Relaxed structures from a DFT study of Si on Hf's site near the interface of HfO2 on Si(001)

They can include metastable forms and reference structures, such as a clean host or a free molecule. Learned potentials proposed many of the starting structures, and made any amorphous part.

A periodic cell (H4Hf38O90Si105), relaxed in r2SCAN:
237
Lattice="10.8885 0 0 0 10.8885 0 -0.3885 -0.5417 31.6355" pbc="T T T"
O 6.566 9.804 0.027
O 1.288 4.241 0.231
Si 7.661 8.554 0.335
Si 0.171 10.534 0.275
Si 5.604 0.139 0.646
Si 2.39 3.047 0.569
Si 0.039 5.251 0.624
Si 2.476 8.408 0.624
Si 5.929 4.965 0.747
Si 7.616 3.239 0.827
Si 1.193 1.354 1.689
Si 9.399 9.543 1.67
Si 6.734 6.891 1.828
Si 4.001 9.699 1.845
Si 4.036 4.103 1.889
Si 1.225 6.873 1.879
Si 9.405 4.148 2.007
Si 6.777 1.481 2.105
Si 8.186 0.028 3.223
Si 2.578 0.106 3.184
Si 10.774 2.679 3.201
Si 2.655 5.516 3.197
Si 5.321 8.234 3.175
Si 10.707 8.219 3.176
Si 8.098 5.607 3.295
Si 5.286 2.761 3.359
Si 1.272 4.105 4.522
Si 1.213 9.593 4.527
Si 6.726 9.571 4.532
Si 3.913 1.399 4.647
Si 9.462 1.375 4.637
Si 6.689 4.188 4.603
Si 3.971 6.882 4.579
Si 9.44 6.905 4.659
Si 5.337 0.019 5.917
Si 8.049 2.766 5.927
Si 10.808 5.47 5.918
Si 2.574 8.222 5.908
Si 10.793 0.023 5.983
Si 2.582 2.784 5.973
Si 5.317 5.52 5.965
Si 8.039 8.242 5.968
Si 1.24 1.405 7.325
Si 6.679 1.396 7.295
Si 3.958 4.137 7.326
Si 9.424 4.12 7.277
Si 1.251 6.836 7.306
Si 6.686 6.87 7.316
Si 3.961 9.554 7.275
Si 9.401 9.575 7.34
Si 2.611 0.029 8.64
Si 8.057 5.481 8.629
Si 8.027 0.039 8.69
Si 5.316 2.748 8.669
Si 10.757 2.761 8.665
Si 2.596 5.481 8.699
Si 5.297 8.199 8.664
Si 10.752 8.181 8.672
Si 3.934 1.377 10.026
Si 9.402 1.409 10.029
Si 6.7 4.131 9.992
Si 9.394 6.808 10.037
Si 1.252 9.552 9.999
Si 6.639 9.552 10.04
Si 1.221 4.1 10.053
Si 3.973 6.831 10.054
Si -0.1 0.036 11.351
Si 5.262 0.018 11.402
Si 2.578 2.72 11.411
Si 8.05 2.794 11.365
Si 5.335 5.437 11.393
Si -0.138 5.454 11.421
Si 7.974 8.131 11.373
Si 2.589 8.193 11.382
Si 9.379 9.535 12.599
Si 6.614 1.473 12.654
Si 1.271 6.802 12.746
Si 1.224 1.365 12.807
Si 3.971 4.068 12.752
Si 9.389 4.103 12.81
Si 6.649 6.764 12.822
Si 3.908 9.529 12.796
Si 7.998 0.068 13.831
Si 10.707 8.177 13.966
Si 2.664 5.431 14.126
Si 5.225 8.11 14.146
Si 2.571 0.005 14.206
Si 5.307 2.734 14.171
Si -0.109 2.761 14.177
Si 8.009 5.395 14.231
Si 6.681 9.607 15.168
Si 9.247 1.364 15.304
Si 9.487 6.791 15.422
Si 1.144 9.444 15.428
Si 1.326 4.096 15.549
Si 3.998 1.323 15.587
Si 6.616 4.061 15.67
Si 3.938 6.755 15.656
Si 8.11 8.351 16.436
Si 10.349 -0.25 16.521
Si 0.348 5.88 16.731
Si 1.99 7.643 16.669
Si 5.571 -0.017 16.791
Si 7.698 2.306 16.825
Si 2.937 2.959 16.921
Si 5.132 5.246 17.151
O 9.183 9.522 17.167
O 6.676 1.093 17.347
O 7.006 7.684 17.388
O 4.001 4.075 17.564
O 10.61 0.456 17.993
H 8.425 2.824 18.01
O 5.017 9.899 18.035
H 2.166 8.085 18.069
O -0.03 5.415 18.238
O 2.453 2.232 18.316
O 5.665 5.851 18.595
Hf 5.963 7.94 19.09
Hf 9.244 10.218 19.225
Hf 1.017 1.373 19.458
O 7.679 9.02 19.459
O 1.675 10.255 19.471
O 3.848 7.799 19.612
O 5.972 3.266 19.704
Hf 3.638 9.909 19.713
O 10.588 2.812 19.794
O 8.505 6.139 19.799
O 8.075 0.852 19.885
Hf 10.047 4.81 19.933
O 10.156 8.675 20.081
O 4.505 0.907 20.21
Hf 4.109 3.08 20.269
O 2.539 4.405 20.475
Hf 6.796 4.938 20.514
O 10.466 0.321 20.733
O 8.467 3.729 20.684
O 5.41 9.45 20.677
Hf 6.399 0.381 20.931
O 6.514 7.167 20.941
O 2.167 1.871 21.061
Hf 3.234 6.425 21.093
Hf 8.498 7.804 21.136
O 4.818 4.976 21.187
Hf 9.129 1.956 21.364
Hf 0.793 9.452 21.37
O 0.351 5.187 21.457
O 1.472 7.523 21.556
O 2.843 10.02 21.62
O 7.663 9.813 21.916
O 7.19 1.791 22.175
Hf 1.594 3.678 22.215
O 4.325 2.651 22.294
O 9.065 6.181 22.354
O 4.212 7.454 22.388
O -0.277 2.734 22.521
O 10.057 8.507 22.547
O 6.886 4.779 22.582
Hf 3.352 0.789 22.671
Hf 5.68 8.664 22.663
O 5.391 -0.001 22.851
O 2.999 5.16 22.937
Hf 0.083 6.606 22.985
O 0.661 10.413 23.222
O 9.11 0.731 23.4
Hf 5.049 4.329 23.375
O 7.507 7.944 23.36
O 2.015 2.058 23.571
Hf 8.765 9.638 23.765
Hf 0.15 1.415 24.047
O 0.764 4.881 23.987
Hf 7.781 5.977 24.032
Hf 6.825 1.316 24.146
O 2.959 10.413 24.27
O 1.497 7.514 24.36
O 5.649 5.966 24.485
O 6.245 3.132 24.619
O 5.085 8.624 24.646
O 9.813 6.534 24.816
Hf 2.562 5.703 24.915
Hf 1.258 9.461 24.98
O 3.668 3.965 25.139
O 7.284 10.305 25.087
O 4.898 1.157 25.184
O 8.418 4.434 25.213
O 9.983 9.097 25.326
O 0.136 2.815 25.453
Hf 10.383 4.745 25.739
Hf 4.361 10.186 25.718
O 0.615 0.369 25.804
O 8.171 1.625 25.779
O 7.537 7.004 25.933
Hf 5.547 7.232 26.157
O 3.581 6.636 26.413
O 1.297 5.458 26.457
O 2.608 9.286 26.517
Hf 4.309 2.633 26.584
Hf 7.522 3.355 26.69
Hf 9.288 7.74 26.741
O 5.635 4.202 26.929
Hf 7.701 0.051 27.11
O 5.471 9.112 27.088
Hf 0.268 1.836 27.265
O 2.245 2.617 27.345
O 9.609 3.334 27.282
O 3.92 0.495 27.531
O 6.358 1.67 27.458
O 9.813 5.935 27.497
O 7.95 8.925 27.699
O 9.573 0.398 27.934
Hf 2.258 6.344 28.063
O 10.537 8.761 28.093
O 5.784 6.816 28.274
Hf 2.738 9.79 28.442
O 1.072 0.049 28.647
O 7.65 4.27 28.622
O 4.454 2.801 28.794
O 3.535 5.093 28.811
Si 10.484 10.194 28.818
Hf 5.675 4.868 28.878
O 6.888 -0.172 29.034
Hf 9.92 4.505 29.005
O 2.288 8.018 29.015
O 0.275 2.795 29.107
O 1.023 5.153 29.128
Hf 6.333 8.704 29.068
Hf 5.175 0.877 29.176
Hf 2.293 3.419 29.211
O 4.492 9.722 29.445
O 7.477 7.629 30.405
O 10.071 10.287 30.397
O 2.578 2.17 30.725
O 5.422 4.792 30.812
O 9.708 5.042 30.906
H 7.548 2.311 31.048
O 4.927 0.725 31.15
H 2.807 7.114 31.204
O 1.011 8.944 31.594

A periodic cell (H4Hf38O90Si105), relaxed in r2SCAN:
237
Lattice="10.8885 0 0 0 10.8885 0 -0.3885 -0.5417 31.6355" pbc="T T T"
O 6.509 9.801 0.198
O 1.179 4.284 0.313
Si 0.045 10.591 0.358
Si 7.59 8.564 0.476
Si 5.526 0.173 0.638
Si 2.343 3.153 0.602
Si 10.833 5.317 0.645
Si 2.338 8.47 0.618
Si 5.84 5.034 0.716
Si 7.516 3.301 0.814
Si 1.132 1.423 1.686
Si 9.321 9.584 1.769
Si 3.892 9.751 1.828
Si 3.972 4.195 1.929
Si 1.132 6.934 1.907
Si 6.636 6.906 1.891
Si 9.304 4.203 2.008
Si 6.669 1.55 2.094
Si 8.079 0.101 3.244
Si 2.494 0.156 3.188
Si 10.695 2.738 3.194
Si 2.575 5.591 3.224
Si 5.216 8.289 3.183
Si 10.638 8.263 3.237
Si 8.011 5.632 3.335
Si 5.212 2.829 3.38
Si 1.197 4.156 4.526
Si 6.636 9.62 4.539
Si 3.839 1.446 4.648
Si 9.388 1.434 4.641
Si 6.618 4.224 4.645
Si 3.893 6.943 4.608
Si 1.15 9.645 4.557
Si 9.362 6.937 4.687
Si 5.262 0.068 5.927
Si 10.741 5.509 5.937
Si 2.507 8.277 5.94
Si 10.719 0.077 5.991
Si 2.511 2.83 5.975
Si 7.988 2.81 5.954
Si 5.245 5.571 5.984
Si 7.962 8.289 5.974
Si 1.178 1.448 7.331
Si 6.618 1.431 7.307
Si 3.892 4.176 7.333
Si 9.367 4.159 7.298
Si 1.189 6.876 7.321
Si 6.625 6.913 7.329
Si 3.903 9.601 7.296
Si 9.337 9.614 7.343
Si 2.552 0.074 8.65
Si 8.002 5.525 8.638
Si 7.97 0.074 8.698
Si 5.259 2.788 8.674
Si 10.704 2.799 8.677
Si 2.539 5.519 8.708
Si 5.243 8.24 8.676
Si 10.692 8.223 8.679
Si 3.885 1.413 10.034
Si 9.354 1.438 10.033
Si 6.653 4.165 9.994
Si 9.346 6.843 10.046
Si 1.204 9.585 10.003
Si 6.594 9.583 10.049
Si 1.174 4.132 10.061
Si 3.927 6.862 10.059
Si 5.221 0.051 11.404
Si 10.746 0.068 11.354
Si 2.534 2.755 11.419
Si 8.007 2.825 11.364
Si 5.293 5.469 11.396
Si 10.708 5.486 11.425
Si 2.549 8.225 11.382
Si 7.93 8.164 11.383
Si 9.347 9.561 12.602
Si 6.582 1.498 12.652
Si 1.241 6.826 12.742
Si 1.185 1.391 12.81
Si 3.939 4.094 12.753
Si 9.355 4.126 12.81
Si 6.615 6.789 12.826
Si 3.877 9.555 12.795
Si 7.976 0.1 13.831
Si 10.681 8.198 13.959
Si 2.639 5.459 14.124
Si 5.199 8.138 14.148
Si 2.542 0.029 14.198
Si -0.143 2.784 14.182
Si 5.276 2.753 14.166
Si 7.981 5.416 14.227
Si 6.673 9.627 15.162
Si 9.224 1.38 15.318
Si 9.475 6.799 15.41
Si 1.128 9.459 15.414
Si 1.31 4.111 15.543
Si 3.976 1.334 15.58
Si 6.597 4.068 15.658
Si 3.919 6.776 15.656
Si 8.111 8.364 16.417
Si 10.344 -0.239 16.516
Si 0.337 5.893 16.723
Si 1.972 7.662 16.665
Si 5.554 -0.007 16.779
Si 7.671 2.319 16.836
Si 2.924 2.973 16.914
Si 5.124 5.252 17.13
O 9.193 9.518 17.159
O 6.638 1.113 17.355
O 7.006 7.68 17.354
O 3.989 4.089 17.554
O 10.636 0.439 17.993
H 8.395 2.845 18.018
O 5.011 9.883 18.005
H 2.139 8.112 18.065
O -0.028 5.412 18.228
O 2.453 2.244 18.312
O 5.689 5.841 18.567
Hf 5.971 7.942 19.058
Hf 9.296 10.166 19.23
O 7.71 8.998 19.43
Hf 1.047 1.343 19.457
O 1.683 10.232 19.489
O 3.857 7.782 19.591
O 5.983 3.232 19.688
Hf 3.642 9.891 19.689
O 8.143 0.815 19.837
O 10.621 2.789 19.806
O 8.546 6.128 19.811
Hf 10.085 4.791 19.933
O 4.504 0.906 20.099
Hf 4.104 3.066 20.236
O 10.166 8.644 20.165
O 2.539 4.394 20.461
Hf 6.815 4.928 20.458
O 5.421 9.455 20.632
O 10.518 0.293 20.747
O 8.499 3.726 20.664
Hf 6.401 0.408 20.812
O 6.525 7.164 20.875
O 2.183 1.848 21.066
O 4.826 4.97 21.126
Hf 3.24 6.409 21.071
Hf 8.496 7.757 21.137
Hf 9.199 1.936 21.336
Hf 0.838 9.454 21.445
O 0.37 5.166 21.467
O 1.484 7.514 21.522
O 2.896 10 21.626
O 7.6 9.812 21.871
O 7.222 1.822 22.025
Hf 1.605 3.646 22.227
O 4.325 2.668 22.269
O 9.123 6.197 22.394
O 4.277 7.418 22.369
O 6.901 4.92 22.512
O -0.236 2.686 22.552
O 10.071 8.539 22.646
Hf 5.679 8.703 22.631
O 5.371 0.087 22.737
Hf 3.357 0.78 22.689
O 2.995 5.178 22.904
Hf 0.152 6.598 22.989
O 9.18 0.689 23.27
Hf 5.066 4.397 23.287
O 7.482 7.916 23.305
O 0.83 10.324 23.328
O 2.039 2.05 23.603
Hf 8.693 9.656 23.653
Hf 6.778 1.467 23.959
O 0.77 4.841 23.985
Hf 0.21 1.306 24.084
Hf 7.847 5.966 24.062
O 1.634 7.498 24.238
O 6.324 3.279 24.41
O 3.173 10.468 24.362
O 5.726 5.958 24.534
O 5.128 8.604 24.676
O 9.908 6.581 24.846
O 6.945 10.439 24.772
Hf 2.588 5.711 24.905
O 3.727 4.008 25.086
O 4.955 1.368 25.162
O 8.496 4.419 25.245
Hf 1.553 9.345 25.198
O 0.201 2.661 25.54
O 8.171 1.593 25.554
O 9.188 9.484 25.613
Hf 4.696 10.331 25.687
O 0.631 0.19 25.821
Hf 10.467 4.588 25.758
O 7.634 7.05 25.949
Hf 5.634 7.229 26.075
O 1.361 5.349 26.435
O 3.616 6.681 26.371
Hf 7.855 -0.131 26.625
Hf 4.242 2.71 26.569
Hf 9.577 7.66 26.644
O 3.094 9.332 26.574
Hf 7.634 3.253 26.748
O 0.606 8.196 26.678
O 5.739 4.084 26.898
O 6.262 9.367 27.029
O 9.632 3.258 27.322
Hf 0.377 1.582 27.432
O 2.334 2.643 27.354
O 4.226 0.564 27.512
O 9.867 5.857 27.506
O 6.79 1.485 27.596
O 9.477 0.416 27.993
Hf 2.193 6.477 27.977
O 5.845 6.848 28.204
O 8.717 8.868 28.319
O 1.429 0.269 28.53
Hf 2.878 9.882 28.471
O 3.549 5.124 28.616
O 7.663 4.257 28.652
O 4.668 2.788 28.827
Hf 5.675 4.827 28.847
Hf 9.961 4.481 29.014
O 2.326 8.113 29.023
Hf 5.482 0.904 29.102
O 0.344 2.829 29.131
O 1.065 5.224 29.14
Hf 6.477 8.588 29.065
Hf 2.318 3.51 29.186
Si 8.979 10.287 29.18
O 4.805 9.667 29.266
O 7.362 -0.31 29.416
O 9.829 -0.516 30.528
O 7.432 7.608 30.553
O 2.639 2.404 30.789
O 5.343 4.888 30.779
O 9.677 5.09 30.89
O 4.907 0.641 31.021
H 7.45 2.359 31.033
H 2.648 7.169 31.191
O 0.846 8.99 31.602

A periodic cell (H4Hf38O90Si105), relaxed in r2SCAN:
237
Lattice="10.8885 0 0 0 10.8885 0 -0.3885 -0.5417 31.6355" pbc="T T T"
O 1.219 9.642 0.031
O 6.482 9.624 0.017
O 1.196 4.269 0.298
Si 7.702 8.534 0.386
Si 0.1 10.754 0.525
Si 5.427 10.811 0.523
Si 2.385 3.17 0.596
Si 10.836 5.284 0.638
Si 2.271 8.488 0.623
Si 5.875 5.036 0.734
Si 7.511 3.261 0.771
Si 1.249 1.467 1.817
Si 9.327 9.622 1.767
Si 6.582 1.449 1.914
Si 3.993 4.214 1.932
Si 1.102 6.919 1.901
Si 6.729 6.898 1.861
Si 3.889 9.631 1.878
Si 9.317 4.14 1.984
Si 2.571 0.124 3.245
Si 8.024 0.102 3.192
Si 10.723 2.742 3.235
Si 2.575 5.593 3.22
Si 5.27 8.221 3.19
Si 10.63 8.264 3.231
Si 5.227 2.768 3.312
Si 8.053 5.592 3.319
Si 1.214 4.164 4.548
Si 6.648 9.603 4.537
Si 9.371 1.408 4.611
Si 6.637 4.169 4.598
Si 3.92 6.902 4.611
Si 1.167 9.618 4.558
Si 3.896 1.43 4.672
Si 9.38 6.917 4.683
Si 5.298 0.047 5.949
Si 8.005 2.789 5.946
Si 2.536 8.253 5.937
Si 10.713 0.051 5.968
Si 2.533 2.812 5.972
Si 5.265 5.511 5.964
Si 10.763 5.51 5.954
Si 7.975 8.266 5.967
Si 1.183 1.425 7.311
Si 6.652 1.411 7.319
Si 3.915 4.145 7.339
Si 9.383 4.141 7.293
Si 1.218 6.863 7.332
Si 6.636 6.878 7.309
Si 3.921 9.582 7.299
Si 9.353 9.586 7.34
Si 2.56 0.055 8.641
Si 8.017 5.504 8.634
Si 7.998 0.05 8.704
Si 5.281 2.761 8.68
Si 10.722 2.778 8.67
Si 2.564 5.496 8.712
Si 5.261 8.21 8.669
Si 10.715 8.206 8.682
Si 3.9 1.388 10.031
Si 9.38 1.417 10.036
Si 6.673 4.144 9.996
Si 9.365 6.822 10.042
Si 1.222 9.569 10.006
Si 6.613 9.556 10.045
Si 1.194 4.108 10.059
Si 3.949 6.84 10.063
Si -0.12 0.049 11.361
Si 5.237 0.024 11.4
Si 2.555 2.732 11.419
Si 8.028 2.805 11.364
Si 5.316 5.448 11.4
Si 10.727 5.465 11.422
Si 7.952 8.143 11.383
Si 2.568 8.205 11.383
Si 6.601 1.475 12.649
Si 9.367 9.541 12.607
Si 1.259 6.806 12.742
Si 1.21 1.37 12.815
Si 3.96 4.072 12.754
Si 9.375 4.107 12.81
Si 6.637 6.769 12.829
Si 3.895 9.532 12.798
Si 7.993 0.079 13.834
Si 10.702 8.178 13.966
Si 2.66 5.439 14.122
Si 2.565 0.007 14.207
Si 5.3 2.732 14.167
Si -0.119 2.767 14.179
Si 8.003 5.399 14.232
Si 5.216 8.116 14.15
Si 6.688 9.605 15.165
Si 9.249 1.363 15.312
Si 9.494 6.783 15.421
Si 1.148 9.438 15.426
Si 1.333 4.091 15.539
Si 4.004 1.313 15.583
Si 6.619 4.053 15.662
Si 3.939 6.753 15.658
Si 8.123 8.347 16.427
Si 10.361 -0.255 16.521
Si 0.361 5.869 16.723
Si 1.995 7.638 16.673
Si 5.583 -0.024 16.79
Si 7.701 2.305 16.831
Si 2.946 2.95 16.911
Si 5.143 5.233 17.14
O 9.194 9.518 17.159
O 6.677 1.093 17.35
O 7.016 7.663 17.363
O 4.011 4.064 17.548
O 10.646 0.43 17.997
H 8.428 2.829 18.013
O 5.043 9.878 18.025
H 2.172 8.077 18.075
O 0.001 5.377 18.225
O 2.463 2.21 18.295
O 5.694 5.821 18.582
Hf 6.003 7.909 19.083
Hf 9.288 10.189 19.228
O 7.728 8.98 19.436
Hf 1.071 1.335 19.463
O 1.727 10.226 19.476
O 3.902 7.77 19.607
O 6.029 3.226 19.697
Hf 3.692 9.884 19.713
O 10.64 2.77 19.813
O 8.555 6.099 19.785
O 8.133 0.833 19.881
Hf 10.095 4.766 19.923
O 10.204 8.645 20.074
O 4.561 0.878 20.177
Hf 4.169 3.036 20.283
O 2.607 4.366 20.469
Hf 6.859 4.903 20.495
O 10.521 0.279 20.744
O 8.526 3.692 20.693
O 5.465 9.43 20.676
Hf 6.452 0.373 20.922
O 6.562 7.128 20.913
O 2.225 1.829 21.065
Hf 3.299 6.384 21.078
Hf 8.543 7.777 21.117
O 4.887 4.938 21.184
Hf 9.202 1.918 21.382
O 0.411 5.122 21.438
Hf 0.85 9.425 21.376
O 1.525 7.477 21.485
O 2.911 9.974 21.622
O 7.727 9.807 21.874
O 7.254 1.77 22.174
Hf 1.655 3.617 22.216
O 4.391 2.608 22.301
O 9.138 6.158 22.333
O 4.268 7.414 22.396
O 10.121 8.484 22.536
O -0.192 2.65 22.553
O 6.964 4.767 22.562
Hf 3.405 0.722 22.713
Hf 5.712 8.649 22.668
O 5.46 -0.01 22.852
O 3.069 5.112 22.914
Hf 0.17 6.571 22.922
O 0.782 10.363 23.245
Hf 5.129 4.307 23.34
O 7.554 7.921 23.299
O 9.182 0.709 23.401
O 2.088 2.02 23.597
Hf 8.795 9.624 23.726
O 0.825 4.845 23.949
Hf 7.868 5.969 24.009
Hf 0.244 1.318 24.085
Hf 6.878 1.304 24.139
O 1.637 7.455 24.218
O 3.08 10.375 24.299
O 5.759 5.943 24.475
O 6.32 3.122 24.596
O 5.191 8.633 24.677
O 9.94 6.534 24.792
Hf 2.633 5.675 24.879
Hf 1.367 9.307 25.014
O 3.765 3.95 25.098
O 7.356 10.308 25.097
O 4.986 1.158 25.246
O 8.503 4.434 25.197
O 10.043 9.179 25.236
O 0.213 2.763 25.443
Hf 10.484 4.702 25.704
O 8.224 1.621 25.789
Hf 4.456 10.18 25.836
O 0.701 0.297 25.947
O 7.684 7.073 25.875
Hf 5.66 7.214 26.111
O 3.656 6.677 26.329
O 1.43 5.285 26.429
Hf 4.379 2.678 26.546
O 2.768 9.392 26.5
Hf 9.573 7.721 26.602
Hf 7.622 3.37 26.698
O 5.728 4.209 26.9
O 0.823 8.013 26.881
Hf 7.739 0.078 27.1
O 5.672 9.089 27.144
Hf 0.369 1.888 27.299
O 9.698 3.37 27.271
O 2.355 2.644 27.36
O 6.494 1.7 27.541
O 9.893 5.929 27.453
O 4.072 0.492 27.616
O 8.284 8.935 27.663
Hf 2.269 6.472 27.947
O 9.451 0.645 28.134
Hf 1.63 9.449 28.143
O 5.983 6.779 28.229
O 7.716 4.285 28.626
O 3.602 5.181 28.657
O 0.969 0.41 28.844
O 4.575 2.902 28.827
O -0.307 9.168 28.841
Hf 5.72 4.852 28.869
Hf 6.81 8.531 28.913
O 6.767 -0.327 29.014
Hf 9.993 4.583 28.991
O 2.63 8.111 29.036
Hf 5.175 0.981 29.108
O 0.37 2.956 29.103
O 1.102 5.314 29.138
Si 10.35 -0.184 29.245
Hf 2.37 3.571 29.181
O 7.722 7.641 30.482
O 9.949 0.017 30.795
O 4.539 0.101 30.793
O 2.678 2.423 30.775
O 5.377 4.899 30.804
O 9.692 5.097 30.887
H 7.421 2.394 30.965
H 2.534 7.227 31.147

A periodic cell (H4Hf38O90Si105), relaxed in HSE06:
237
Lattice="10.8885 0 0 0 10.8885 0 -0.3885 -0.5417 31.6355" pbc="T T T"
O 1.408 9.503 -0.003
O 6.576 9.828 0.155
O 1.28 4.245 0.29
Si 0.184 10.552 0.297
Si 7.654 8.578 0.383
Si 2.396 3.071 0.61
Si 0.038 5.267 0.645
Si 5.602 0.164 0.696
Si 2.479 8.427 0.661
Si 5.933 4.984 0.769
Si 7.609 3.262 0.87
Si 1.197 1.371 1.716
Si 9.408 9.562 1.69
Si 4.041 4.131 1.92
Si 1.224 6.889 1.902
Si 6.731 6.907 1.857
Si 3.998 9.721 1.883
Si 9.402 4.174 2.032
Si 6.766 1.513 2.147
Si 8.187 0.047 3.237
Si 2.574 0.124 3.214
Si 10.774 2.698 3.216
Si 2.655 5.538 3.22
Si 10.708 8.239 3.197
Si 5.319 8.25 3.2
Si 8.094 5.626 3.318
Si 5.282 2.792 3.394
Si 1.274 4.12 4.535
Si 1.211 9.608 4.548
Si 6.73 9.588 4.545
Si 9.462 1.394 4.649
Si 6.691 4.21 4.628
Si 3.971 6.9 4.6
Si 3.912 1.417 4.668
Si 9.44 6.924 4.676
Si 5.34 0.034 5.926
Si 8.049 2.782 5.938
Si 10.809 5.484 5.926
Si 2.573 8.238 5.923
Si 10.79 0.04 5.994
Si 2.58 2.801 5.988
Si 5.316 5.539 5.982
Si 8.04 8.259 5.98
Si 1.24 1.419 7.333
Si 6.681 1.409 7.301
Si 9.426 4.133 7.282
Si 3.959 4.151 7.335
Si 1.251 6.848 7.313
Si 6.689 6.886 7.325
Si 3.964 9.569 7.281
Si 9.401 9.589 7.348
Si 2.612 0.041 8.64
Si 8.059 5.493 8.629
Si 8.027 0.052 8.693
Si 5.317 2.759 8.67
Si 10.757 2.772 8.666
Si 2.596 5.493 8.702
Si 5.298 8.212 8.667
Si 10.752 8.193 8.674
Si 3.937 1.385 10.023
Si 9.404 1.419 10.027
Si 1.223 4.109 10.049
Si 6.704 4.141 9.986
Si 9.396 6.817 10.034
Si 1.254 9.562 9.994
Si 6.641 9.563 10.038
Si 3.976 6.841 10.051
Si -0.099 0.043 11.342
Si 5.264 0.026 11.396
Si 2.579 2.726 11.401
Si 8.053 2.803 11.356
Si 5.338 5.445 11.383
Si -0.137 5.461 11.413
Si 7.974 8.139 11.364
Si 2.592 8.202 11.373
Si 6.62 1.48 12.64
Si 9.382 9.539 12.586
Si 3.975 4.071 12.733
Si 1.276 6.808 12.73
Si 1.227 1.369 12.794
Si 9.393 4.108 12.799
Si 6.654 6.771 12.809
Si 3.911 9.535 12.785
Si 8.002 0.072 13.815
Si 10.71 8.179 13.946
Si 5.31 2.738 14.148
Si 2.668 5.434 14.099
Si 5.228 8.113 14.129
Si 2.574 0.007 14.188
Si -0.105 2.763 14.159
Si 8.013 5.401 14.212
Si 6.684 9.61 15.151
Si 9.255 1.362 15.285
Si 9.493 6.794 15.401
Si 1.148 9.441 15.405
Si 1.334 4.099 15.518
Si 4.004 1.326 15.558
Si 6.618 4.064 15.641
Si 3.942 6.75 15.626
Si 8.118 8.357 16.413
Si 10.356 -0.255 16.503
Si 1.996 7.634 16.635
Si 0.353 5.875 16.702
Si 5.573 -0.009 16.769
Si 7.7 2.309 16.79
Si 2.943 2.962 16.886
Si 5.138 5.244 17.122
O 9.191 9.522 17.149
O 6.675 1.105 17.31
O 7.018 7.702 17.373
O 4.007 4.074 17.524
O 10.631 0.434 17.978
H 8.423 2.823 17.977
H 2.19 8.068 18.035
O 5.023 9.922 18.022
O -0.025 5.399 18.205
O 2.445 2.224 18.264
O 5.677 5.849 18.561
Hf 5.992 7.924 19.085
Hf 9.274 10.197 19.212
Hf 1.049 1.357 19.433
O 7.719 8.988 19.463
O 1.711 10.248 19.458
O 3.877 7.797 19.605
O 5.997 3.262 19.705
Hf 3.673 9.9 19.708
O 10.616 2.793 19.785
O 8.54 6.117 19.806
O 8.103 0.819 19.884
Hf 10.08 4.79 19.91
O 10.186 8.662 20.078
O 4.533 0.895 20.239
Hf 4.144 3.079 20.287
O 2.576 4.404 20.476
Hf 6.831 4.921 20.52
O 10.5 0.305 20.712
O 8.503 3.712 20.665
O 5.447 9.437 20.665
Hf 6.431 0.364 20.943
O 6.548 7.144 20.926
O 2.204 1.876 21.033
Hf 3.271 6.415 21.096
Hf 8.529 7.785 21.132
O 4.852 4.961 21.191
Hf 9.166 1.941 21.343
O 0.373 5.169 21.446
Hf 0.821 9.435 21.358
O 1.503 7.506 21.553
O 2.865 10.009 21.607
O 7.684 9.792 21.926
O 7.239 1.766 22.176
Hf 1.616 3.666 22.205
O 4.358 2.637 22.298
O 9.099 6.17 22.359
O 4.251 7.442 22.383
O -0.249 2.71 22.511
O 10.09 8.491 22.539
Hf 3.383 0.776 22.647
O 6.922 4.762 22.58
Hf 5.719 8.649 22.658
O 5.423 -0.017 22.851
O 3.032 5.142 22.934
Hf 0.115 6.59 22.982
O 0.696 10.394 23.212
O 9.149 0.702 23.407
Hf 5.088 4.306 23.382
O 7.541 7.922 23.352
O 2.041 2.039 23.542
Hf 8.801 9.611 23.766
Hf 0.183 1.396 24.038
O 0.798 4.864 23.98
Hf 7.822 5.956 24.032
Hf 6.873 1.297 24.152
O 2.999 10.411 24.261
O 1.529 7.492 24.356
O 5.692 5.942 24.483
O 6.286 3.111 24.611
O 5.13 8.605 24.639
O 9.849 6.508 24.817
Hf 2.592 5.674 24.908
Hf 1.297 9.445 24.963
O 3.713 3.944 25.139
O 7.332 10.291 25.095
O 4.965 1.131 25.211
O 8.456 4.415 25.221
O 10.025 9.069 25.325
O 0.173 2.791 25.45
Hf 10.418 4.722 25.74
Hf 4.399 10.162 25.705
O 0.645 0.349 25.789
O 8.206 1.611 25.785
O 7.576 6.986 25.921
Hf 5.582 7.199 26.147
O 3.614 6.61 26.401
O 1.334 5.435 26.454
O 2.64 9.283 26.502
Hf 4.351 2.605 26.595
Hf 7.565 3.337 26.702
Hf 9.322 7.718 26.739
O 5.676 4.165 26.943
Hf 7.753 0.042 27.117
O 5.459 9.06 27.086
Hf 0.313 1.814 27.259
O 2.29 2.58 27.345
O 9.657 3.32 27.284
O 3.975 0.466 27.537
O 6.417 1.651 27.486
O 9.854 5.915 27.499
O 7.966 8.905 27.67
O 9.621 0.382 27.941
Hf 2.304 6.311 28.054
O 10.541 8.742 28.117
O 5.837 6.771 28.259
Hf 2.792 9.763 28.43
O 1.117 0.008 28.643
O 7.691 4.241 28.63
O 4.488 2.764 28.803
O 3.58 5.058 28.798
Si 10.523 10.177 28.833
Hf 5.715 4.832 28.893
O 6.928 -0.212 29.029
Hf 9.972 4.486 29.009
O 2.337 7.991 28.99
Hf 6.358 8.671 29.032
O 0.323 2.773 29.097
O 1.075 5.122 29.126
Hf 5.226 0.844 29.188
Hf 2.338 3.392 29.212
O 4.542 9.695 29.448
O 7.439 7.662 30.448
O 10.112 10.299 30.408
O 2.595 2.209 30.772
O 5.442 4.785 30.826
O 9.745 5.039 30.903
H 7.543 2.327 31.096
O 4.943 0.705 31.156
H 2.806 7.145 31.231
